Calculated properties

Within r2SCAN, BaZn$_3$(NH$_2$)$_3$ClF$_4$ (P1, triclinic) is found to have a bulk modulus K of 30 GPa.
NbNi4Cu4InGa6 (P-43m) was studied in r2SCAN+rVV10, where its theoretical density equals 8.82 g/cm^3, its decomposition energy ΔE$_d$ (compound minus competing phases) equals 172 meV per atom, its crystal binding energy relative to isolated atoms equals 4.13 eV per atom and its density of states at the Fermi level equals 0.27 per eV per atom.
In$_3$Al$_3$SiS$_8$ (P$\bar{1}$, triclinic) was studied in r2SCAN+rVV10, where its elongation of the equilibrium morphology equals 1.06, its flatness of the equilibrium crystal shape equals 3.5, its percentage of total facet area from the dominant form in the equilibrium morphology equals 62 %, its Wulff-averaged surface energy equals 0.24 J/m2 and its formation energy ΔE$_f$ for a 5 nm crystallite equals -0.824 eV per atom.
LiLa2FeO6 (R-3) was studied in r2SCAN+U, where its net magnetic moment μ equals 0.00 μB/atom.
Within r2SCAN+rVV10, Al$_2$SnS$_4$ (Pnna, orthorhombic) is found to have a net magnetic moment μ of 0.00 μB/atom.
LuAc2AlO6 (R-3) was studied in r2SCAN, where its volume per atom equals 13.3 Å³/atom.
strontium oxyorthosilicate(100) (P4/ncc, tetragonal) was studied in r2SCAN+rVV10, where its surface energy per unit area equals 1.21 J/m2.
CaNiVO$_5$ (C2/c, monoclinic) was studied in r2SCAN+U, where its computed band-gap energy equals 0.00 eV.
HfGeSe (P4/nmm, tetragonal) was studied in r2SCAN+rVV10, where its bulk modulus K equals 121 GPa.
Within r2SCAN, AcWN$_3$ (R3c, rhombohedral) is found to have a volume per atom of 13.6 Å³/atom.
Within G0W0@r2SCAN (with r2SCAN's spin-orbit coupling added), ZnAl2S4 (Fd-3m) is found to have a computed spin-orbit-corrected G0W0 minimum direct gap of 4.01 eV and a computed G₀W₀+SOC gap difference E$_g$(direct) − E$_g$(fundamental) of 0.00 eV.
Within r2SCAN, CaSb$_6$O$_4$(PO$_4$)$_4$ (P$\bar{1}$, triclinic) is found to have a computed band-gap energy of 3.43 eV.
Within r2SCAN+U+rVV10, the (111) surface of Cu2O (Cccm) (remark: may be polar) is found to have a surface energy per unit area of 1.11 J/m2.
The (01-1) surface of In2Ga3AlAs6 (P1) was studied in r2SCAN+rVV10, where its surface energy per unit area equals 0.81 J/m2.
Within HSE06, Lu$_2$HfSnS$_6$ (Fdd2, orthorhombic) is found to have a computed E$_g$ (direct) of 2.06 eV.
Within HSE06, BaBeO$_2$ (Cmce, orthorhombic) is found to have a computed E$_g$ (direct) of 5.66 eV and a computed band gap with SOC of 5.53 eV.
Within r2SCAN, ScNbFe$_3$Ni (R3m, rhombohedral) is found to have a maximum local magnetic moment of 2.49 Bohr magnetons, a magnetization of 0.00 T and a magnitude of the spin polarization at the Fermi level of 0.00 %.
Mg13Mn17O48 (P-1) was studied in r2SCAN+U, where its decomposition energy ΔE$_d$ (compound minus competing phases) equals 38 meV per atom.
ZnAlPS (Pmn2$_1$, orthorhombic) was studied in r2SCAN, where its bulk modulus K equals 82 GPa.
Within r2SCAN, Rb$_6$OCl$_4$ (R$\bar{3}$c, rhombohedral) is found to have a net magnetic moment μ of 0.00 μB/atom.
Within the study of a defect (r2SCAN, against HSE06's band edges), H in an interstitial position in BaNb$_8$O$_{14}$ (Pbam, orthorhombic) is found to have a ΔE$_f$ of the defect at midgap under optimal growth conditions for its formation of -0.26 eV.
Within r2SCAN, Sc$_3$Hf$_2$B$_4$N$_3$ (P6$_3$/mmc, hexagonal) is found to have a formation energy per atom of -1.56 eV per atom.
Within r2SCAN, ordered PtGe$_{0.5}$Si$_{0.5}$(011) (P2$_1$/m, monoclinic) is found to have an E$_{vac}$ − E$_F$ of 4.84 eV.
CsNb$_6$P$_3$S$_6$ (P$\bar{6}$2m, hexagonal) was studied in r2SCAN+rVV10, where its theoretical density equals 4.61 g/cm^3, its decomposition energy ΔE$_d$ (compound minus competing phases) equals 13 meV per atom, its crystal binding energy relative to isolated atoms equals 5.68 eV per atom and its density of states at the Fermi level equals 0.34 per eV per atom.
Within G0W0@r2SCAN (with r2SCAN's spin-orbit coupling added), chalcopyrite Ga2AsP (I-42d) is found to have a computed spin-orbit-corrected G0W0 minimum direct gap of 2.06 eV and a computed G₀W₀+SOC gap difference E$_g$(direct) − E$_g$(fundamental) of 0.00 eV.
Within r2SCAN, GaSbTe(301) (Pnma, orthorhombic) (remark: perhaps lowered by a distortion) is found to have a surface energy per unit area of 0.13 J/m2.
Within PBEsol, CsPd$_{14}$AgBS$_2$ (P1, triclinic) is found to have a bulk modulus K of 72 GPa.
NaMg$_2$GaTe$_4$ (I$\bar{4}$2m, tetragonal) was studied in r2SCAN+rVV10, where its bulk modulus K equals 33 GPa.
Within HSE06 with spin-orbit coupling where it matters, at 300 K, MgGaAlON$_2$ (Cmc2$_1$, orthorhombic) is found to have an electron density-of-states effective mass (HSE06) of 0.27 m_0.
Within r2SCAN+U, MnV$_2$(PO$_4$)$_2$ (P2$_1$/c, monoclinic) is found to have a net magnetic moment μ of 0.00 μB/atom.
The (100) surface of AgZnTe2 (I-42d) was studied in r2SCAN, where its surface energy per unit area equals 0.24 J/m2.
Within r2SCAN+rVV10, Bi$_7$Se$_{11}$ (P$\bar{3}$m1, trigonal) is found to have a computed band-gap energy of 0.00 eV.